Simulation summary

r²SCAN gives CaNpO₆Zr (No. 163) an electron density of states mass of 20 m_e, an effective density of conduction states at 300 K of 2.2e+21 per cm³, a distance to the next conduction band of its spin of 0.00 eV, a distance to the conduction bottom of the other spin of 0.06 eV, a hole density of states mass of 29 m_e and an effective density of valence states at 300 K of 3.9e+21 per cm³. r²SCAN+U predicts that MnH2CPO6 (C2/m) has an electron density of states mass of 20 m_e, an effective density of conduction states at 300 K of 2.3e+21 per cm³, a distance to the next conduction band of its spin of 0.00 eV, a hole mass of 28 m_e, a hole density of states mass of 17 m_e and an effective density of valence states at 300 K of 1.7e+21 per cm³. r²SCAN gives CuF₈KNa₂ (No. 2) an electron density of states mass of 13 m_e, an effective density of conduction states at 300 K of 1.2e+21 per cm³, a distance to the next conduction band of its spin of 0.52 eV, a hole mass of 18 m_e, a hole density of states mass of 15 m_e and an effective density of valence states at 300 K of 1.5e+21 per cm³. r²SCAN gives CrLi₄Pu₃S₈ (No. 166) an electron density of states mass of 2.2 m_e, an effective density of conduction states at 300 K of 8.2e+19 per cm³, a distance to the next conduction band of its spin of 0.28 eV, a distance to the conduction bottom of the other spin of 1.00 eV, a hole mass of 49 m_e and a hole density of states mass of 20 m_e. r²SCAN+rVV10 gives C₇H₁₆N₂O₄ (No. 4) an electron density of states mass of 4.4 m_e, an effective density of conduction states at 300 K of 2.3e+20 per cm³, a distance to the next conduction band of 0.10 eV, a hole mass of 14 m_e, a hole density of states mass of 9.5 m_e and an effective density of valence states at 300 K of 7.4e+20 per cm³. r²SCAN+U predicts that Na3CrSiO4(CO3) (P21/m) has an electron density of states mass of 17 m_e, an effective density of conduction states at 300 K of 1.8e+21 per cm³, a distance to the next conduction band of its spin of 0.04 eV, a hole mass of 40 m_e, a hole density of states mass of 17 m_e and an effective density of valence states at 300 K of 1.7e+21 per cm³. r²SCAN+rVV10 gives FNSn₂Sr₆ (No. 225) an electron density of states mass of 0.22 m_e, an effective density of conduction states at 300 K of 2.6e+18 per cm³, a distance to the next conduction band of 0.00 eV, a hole mass of 0.095 m_e, a hole density of states mass of 0.32 m_e and an effective density of valence states at 300 K of 4.6e+18 per cm³. r²SCAN+rVV10 gives Cs3ZnI5 (Pnma) an electron density of states mass of 0.51 m_e, an effective density of conduction states at 300 K of 9.1e+18 per cm³, a distance to the next conduction band of 0.17 eV, a hole mass of 3.0 m_e, a hole density of states mass of 2.9 m_e and an effective density of valence states at 300 K of 1.2e+20 per cm³. r²SCAN predicts that NaGd(SO4)2 (P21/m) has an electron density of states mass of 40 m_e, an effective density of conduction states at 300 K of 6.3e+21 per cm³, a distance to the next conduction band of its spin of 0.00 eV, a distance to the conduction bottom of the other spin of 1.52 eV, a hole mass of 5.7 m_e and a hole density of states mass of 9.1 m_e. r²SCAN gives AsBO₅Ra (No. 152) an electron density of states mass of 0.47 m_e, an effective density of conduction states at 300 K of 8e+18 per cm³, a distance to the next conduction band of 1.54 eV, a hole mass of 2.3 m_e, a hole density of states mass of 4.8 m_e and an effective density of valence states at 300 K of 2.6e+20 per cm³. r²SCAN predicts that Ba₂O₁₈Ru₄Ti₃ (No. 14) has an electron density of states mass of 2.8 m_e, an effective density of conduction states at 300 K of 1.2e+20 per cm³, a distance to the next conduction band of its spin of 0.00 eV, a hole mass of 9.1 m_e, a hole density of states mass of 8.1 m_e and an effective density of valence states at 300 K of 5.8e+20 per cm³. r²SCAN+rVV10 predicts that Na₂Y(CO₃)₂(OH) (No. 15) has an electron density of states mass of 1.6 m_e, an effective density of conduction states at 300 K of 4.9e+19 per cm³, a distance to the next conduction band of 0.23 eV, a hole mass of 43 m_e, a hole density of states mass of 21 m_e and an effective density of valence states at 300 K of 2.5e+21 per cm³. r²SCAN+rVV10 gives C₁₄H₁₃BrO₃ (No. 2) an electron density of states mass of 7.7 m_e, an effective density of conduction states at 300 K of 5.4e+20 per cm³, a distance to the next conduction band of 0.29 eV, a hole mass of 12 m_e, a hole density of states mass of 8.1 m_e and an effective density of valence states at 300 K of 5.8e+20 per cm³. r²SCAN gives Ba₂CaO₃ (No. 164) an electron density of states mass of 1.3 m_e, an effective density of conduction states at 300 K of 3.6e+19 per cm³, a distance to the next conduction band of 1.62 eV, a hole mass of 2.5 m_e, a hole density of states mass of 6.6 m_e and an effective density of valence states at 300 K of 4.2e+20 per cm³. r²SCAN+rVV10 gives CeCl₈KRb₂ (No. 2) an electron density of states mass of 32 m_e, an effective density of conduction states at 300 K of 4.6e+21 per cm³, a distance to the next conduction band of its spin of 0.15 eV, a distance to the conduction bottom of the other spin of 0.00 eV, a hole mass of 12 m_e and a hole density of states mass of 6.0 m_e. r²SCAN+rVV10 predicts that GeLuTe₃ (No. 162) has an electron density of states mass of 0.97 m_e, an effective density of conduction states at 300 K of 2.4e+19 per cm³, a distance to the next conduction band of 0.67 eV, a hole mass of 0.47 m_e, a hole density of states mass of 1.2 m_e and an effective density of valence states at 300 K of 3.2e+19 per cm³. r²SCAN predicts that Be₃O₈P₂ (No. 15) has an electron density of states mass of 0.53 m_e, an effective density of conduction states at 300 K of 9.7e+18 per cm³, a distance to the next conduction band of 0.89 eV, a hole mass of 7.5 m_e, a hole density of states mass of 11 m_e and an effective density of valence states at 300 K of 9.7e+20 per cm³. r²SCAN gives F₈Sr₂Th (No. 139) an electron density of states mass of 19 m_e, an effective density of conduction states at 300 K of 2e+21 per cm³, a distance to the next conduction band of 0.00 eV, a hole mass of 6.4 m_e, a hole density of states mass of 5.3 m_e and an effective density of valence states at 300 K of 3e+20 per cm³. r²SCAN+rVV10 predicts that Cs3La2DyTe6 (C2/m) has an electron density of states mass of 1.3 m_e, an effective density of conduction states at 300 K of 3.7e+19 per cm³, a distance to the next conduction band of 0.24 eV, a hole mass of 0.74 m_e, a hole density of states mass of 1.3 m_e and an effective density of valence states at 300 K of 3.9e+19 per cm³. r²SCAN+rVV10 predicts that GdInSe₂ (No. 166) has an electron density of states mass of 3.0 m_e, an effective density of conduction states at 300 K of 1.3e+20 per cm³, a distance to the next conduction band of its spin of 0.03 eV, a hole mass of 0.28 m_e, a hole density of states mass of 0.31 m_e and an effective density of valence states at 300 K of 4.3e+18 per cm³. r²SCAN+U+rVV10 gives Br₆MnNaPu (No. 163) an electron density of states mass of 17 m_e, an effective density of conduction states at 300 K of 1.7e+21 per cm³, a distance to the next conduction band of its spin of 0.00 eV, a distance to the conduction bottom of the other spin of 0.01 eV, a hole density of states mass of 17 m_e and an effective density of valence states at 300 K of 1.7e+21 per cm³. r²SCAN gives RbBe2F5 (C2) an electron density of states mass of 0.59 m_e, an effective density of conduction states at 300 K of 1.1e+19 per cm³, a distance to the next conduction band of 3.09 eV, a hole mass of 9.5 m_e, a hole density of states mass of 15 m_e and an effective density of valence states at 300 K of 1.4e+21 per cm³. r²SCAN+U predicts that O₆ScTaV (No. 102) has an electron density of states mass of 6.0 m_e, an effective density of conduction states at 300 K of 3.7e+20 per cm³, a distance to the next conduction band of its spin of 0.00 eV, a distance to the conduction bottom of the other spin of 0.69 eV, a hole mass of 6.5 m_e and a hole density of states mass of 10 m_e. r²SCAN+U+rVV10 gives BrCl₅MnRb₂ (No. 107) an electron density of states mass of 1.4 m_e, an effective density of conduction states at 300 K of 4.1e+19 per cm³, a distance to the next conduction band of its spin of 0.15 eV, a hole mass of 1.5 m_e, a hole density of states mass of 3.9 m_e and an effective density of valence states at 300 K of 1.9e+20 per cm³.